{"compound": "periclase (magnesium oxide)", "system": "B–Ti complex (B_Mg–Ti_Mg), in its lowest form at each charge", "method": "DD-r2SCAN", "remark": "not checked against measurements", "V_rel (q = +2, EF = VBM) [Å3]": 5.4, "relaxation volume in charge state +2 with the Fermi level at the conduction band minimum [Å3]": 26.1}
{"compound": "wurtzite GaN", "space_group": "P63mc", "system": "B on Ga's site next to S on N's site, in its lowest form at each charge", "method": "DD-r2SCAN", "remark": "not checked against measurements", "V_rel (q = +1, EF = VBM) [Å3]": 0.1, "relaxation volume in charge state +1 with the Fermi level at the conduction band minimum [Å3]": 6.2, "dΔE_f/dε for (001) in-plane biaxial strain (positive in tension), q = +1, εF = 0 at the VBM [meV/%]": -48, "minimum ∂E_form/∂ε over orientations, uniaxial tension along [100] with lateral relaxation, charge state +1, Fermi level at Ev [meV/%]": -38, "upper limit over orientations of the formation energy vs. tensile strain slope, uniaxial stress along [100], charge +1, Fermi energy at the valence band edge [meV/%]": 28}
{"compound": "hcp titanium", "system": "Pt–vacancy complex (Pt_Ti–Vac_Ti), in the lowest form on its migration path", "method": "GGA-PBEsol", "remark": "a rival form or path lies close; this method missed its lab check", "V_rel [Å3]": -11.4}
{"compound": "bixbyite In2O3", "space_group": "Ia-3", "system": "Mg on In's site next to Mo on In's site, in its lowest form at each charge", "method": "DD-r2SCAN", "remark": "not checked against measurements", "V_rel (q = +2, EF = VBM) [Å3]": -5.8, "relaxation volume in charge state +2 with the Fermi level at the conduction band minimum [Å3]": 5.5, "lowest (most negative or least positive) strain derivative of the formation energy among defect orientations, (001) biaxial tension, charge state +2, Fermi level at the valence band maximum [meV/%]": 55, "maximum dE_f/dε over defect orientations for biaxial tensile strain in the (001) plane, q = +2, EF at the VBM [meV/%]": 82, "minimum ∂E_form/∂ε over orientations, uniaxial tension along [110] with lateral relaxation, charge state +2, Fermi level at Ev [meV/%]": 19, "upper limit over orientations of the formation energy vs. tensile strain slope, uniaxial stress along [110], charge +2, Fermi energy at the valence band edge [meV/%]": 31}
{"compound": "zinc-blende gallium arsenide", "system": "Be–O complex (Be_Ga–O_As), in its lowest form at each charge", "method": "r²SCAN", "Ω_rel at q = 0 [Å3]": -25.0, "dE_f/dε for biaxial strain in the (001) plane, tension positive, q = 0 [meV/%]": 129, "lowest slope of formation energy vs. tensile strain among defect orientations, uniaxial stress along [110], charge 0 [meV/%]": 21, "maximum ∂E_form/∂ε over orientations, uniaxial tension along [110] with lateral relaxation, charge state 0 [meV/%]": 106}
{"compound": "HfO2", "space_group": "Pca21", "system": "Sc on Hf's site next to Sc on Hf's site, in its lowest form at each charge", "method": "r²SCAN", "remark": "not checked against measurements", "Ω_rel at q = 0 [Å3]": 3.7, "dE_f/dε for biaxial strain in the (001) plane, tension positive, q = 0 [meV/%]": 5, "strain coefficient of the formation energy for uniaxial stress along [100], tension positive, charge state q = 0 [meV/%]": 53}
{"compound": "Nb4N3", "space_group": "I4/mmm", "system": "O trapped at a vacancy of Nb, the lowest of the inequivalent Nb sites, O next to 5 Nb, host N displaced off the lattice sites", "method": "r²SCAN", "remark": "rough, from a coarse k-mesh", "V_rel [Å3]": -2.3}
{"compound": "TiAlN2", "space_group": "I41/amd", "system": "interstitial He, most stable site, He next to 2 Ti and 4 N and 2 Al", "method": "r²SCAN", "remark": "rough, from a coarse k-mesh", "V_rel [Å3]": 6.0}
{"compound": "zircon-type ZrSiO4", "system": "F–N complex (F_O–N_O), in its lowest form at each charge", "method": "HSE", "remark": "not checked against measurements", "V_rel (q = +1, EF = VBM) [Å3]": 3.9, "relaxation volume in charge state +1 with the Fermi level at the conduction band minimum [Å3]": 8.3}
{"compound": "hafnon (hafnium silicate)", "system": "F–Y complex (F_O–Y_Hf), in its lowest form at each charge", "method": "HSE", "remark": "not checked against measurements", "Ω_rel at q = 0 [Å3]": 8.7, "dE_f/dε for biaxial strain in the (001) plane, tension positive, q = 0 [meV/%]": -154, "lowest slope of formation energy vs. tensile strain among defect orientations, uniaxial stress along [100], charge 0 [meV/%]": -89, "maximum ∂E_form/∂ε over orientations, uniaxial tension along [100] with lateral relaxation, charge state 0 [meV/%]": -57}
{"compound": "cubic gallium antimonide", "system": "Zn–vacancy complex (Zn_Ga–Vac_Sb), in its lowest form at each charge", "method": "HSE", "remark": "not checked against measurements", "V_rel (q = +2, EF = VBM) [Å3]": 27.8, "relaxation volume in charge state +2 with the Fermi level at the conduction band minimum [Å3]": 76.8, "dΔE_f/dε for (001) in-plane biaxial strain (positive in tension), q = +2, εF = 0 at the VBM [meV/%]": -108, "minimum ∂E_form/∂ε over orientations, uniaxial tension along [110] with lateral relaxation, charge state +2, Fermi level at Ev [meV/%]": -61, "upper limit over orientations of the formation energy vs. tensile strain slope, uniaxial stress along [110], charge +2, Fermi energy at the valence band edge [meV/%]": -43}
{"compound": "IrSi (iridium monosilicide)", "space_group": "Pnma", "system": "bound P–vacancy pair, with the vacancy on the Si site,, P next to 6 Ir and 2 Si", "method": "r²SCAN", "remark": "rough, from a coarse k-mesh", "V_rel [Å3]": 0.0}
{"compound": "ZrSi2 (zirconium disilicide)", "space_group": "Cmcm", "system": "bound F–vacancy pair, with the vacancy on the Si site,, the lowest of the inequivalent Si sites, F next to 2 Zr and 3 Si", "method": "r²SCAN", "remark": "rough, from a coarse k-mesh", "V_rel [Å3]": -1.2}
{"compound": "alpha-quartz GeO2", "space_group": "P3121", "system": "interstitial Ti, in the lowest form on its migration path", "method": "DD-r2SCAN", "remark": "not checked against measurements", "V_rel (q = +2, EF = VBM) [Å3]": 18.9, "relaxation volume in charge state +2 with the Fermi level at the conduction band minimum [Å3]": 34.1}
{"compound": "Ni-Al compound Ni5Al3", "space_group": "Cmmm", "system": "O–vacancy complex (O_i–Vac_Ni), vacancy on the 2a Ni site, with the a axis shorter than b", "method": "r²SCAN", "defect relaxation volume (192-site supercell) [Å3]": 4.7, "shortest defect–Al distance [Å]": 1.86, "d(O–vac) [Å]": 1.62, "Bader net charge of the oxygen atom forming the defect [e]": -1.65}
{"compound": "B1 tantalum carbide", "system": "Rh-for-Ta substitution (Rh_Ta)", "method": "r²SCAN", "remark": "not checked against measurements", "V_rel [Å3]": -0.6, "biaxial strain coefficient of the formation energy, (001) plane, tensile strain positive [meV/%]": 22, "dE_f/dε (uniaxial stress ∥ [100], tensile ε > 0) [meV/%]": 9}